Computed values

formula & space group & method & result \\
\hline
PdTe$_2$Zr & P2$_1$/c & r²SCAN+rVV10 & average net Bader charge per Pd atom -0.60 e; average net Bader charge per Zr atom 1.71 e; average net Bader charge per Te atom -0.55 e \\
As$_2$FeK$_2$O$_8$ & P$\bar{3}$ & r²SCAN+U & As-site V$_{zz}$ -5.88 ×10²¹ V/m²; As quadrupolar asymmetry parameter η$_Q$ 0.77; As quadrupolar coupling constant C$_Q$ (absolute value) 44.2 MHz; frequency of the uppermost As NQR line 24.2 MHz \\